Calculated properties

WZ indium arsenide was studied in DFT (LDA), where its unit-cell edge length a equals 4.258 Å, its c equals 7.001 Å, its crystal density equals 5.732 g/cm^3, its average distance from each atom to its closest neighbor equals 2.611 Å, its shortest As nearest-neighbour distance equals 2.611 Å and its maximum first-shell As–neighbour separation r_max equals 2.619 Å. As measured, InAs (P63mc) has a = 4.274 Å (wurtzite). As measured, InAs (F-43m) has a density of 5.66 g/cm³ (300 K).
LiF (lithium fluoride) was studied in GW (G₀W₀@PBE), where its computed energy band gap equals 13.85 eV. Measurements on LiF (Fm-3m) find a band gap of 13.7 eV (single crystal, optical absorption).
monoclinic ZnBeSTe [Cm] ((001) biaxial strain, ε = +0.8%) was studied in DFT-r2SCAN, where its average volume per atom equals 21.0 Å3/atom.
Ba3HfZr2O9 [Cmmm] was studied in PBEsol+U, where its computed min. direct gap equals 3.374 eV.
orthorhombic MnFe2Pd4Pt5 intermetallic [Pmm2] ([010] axis strained uniaxially by -1%) was studied in CHGNet 0.3.0 (machine-learned potential), where its strain-induced change in total energy equals 0.245 meV/atom and its stress along the uniaxial loading direction (positive for tension) equals -0.486 GPa.
Within PET-OMat-S (machine-learned potential), YSc4N5 [R-3m] (remark: without LO-TO splitting) is found to have a highest Γ-point phonon frequency of 617 cm-1.
monoclinic Al6PAs5 [Pm] ((001) biaxial strain, ε = -1.5%) was studied in DFT-r2SCAN, where its unit-cell edge length a equals 6.805 Å, its unit-cell parameter b equals 3.931 Å, its c equals 9.843 Å, its crystal density equals 3.579 g/cm^3, its average distance from each atom to its closest neighbor equals 2.409 Å and its shortest Al nearest-neighbour distance equals 2.371 Å.
Fe2P-type NiCoP was studied in PET-OMat-S (machine-learned potential), where its average volume per atom equals 10.8 Å3/atom.